Simulation summary

Q: What does optB86b-vdW give for NbW2MoS8 (P3m1)?
A: The V/N is 18.3 Å³ per atom.

Q: What does r2SCAN meta-GGA give for TiSn2O6 (P-31c)?
A: The V/N is 11.4 Å³ per atom.

Q: What does DFT (PBEsol) give for Be2Pb5S5Se2 (Cm)?
A: The V/N is 25.3 Å³ per atom.

Task: estimate the SevenNet-0 (machine-learned potential) result for Sn4SSeTe2 (C2/m).
Answer: V/N 29.4 Å³ per atom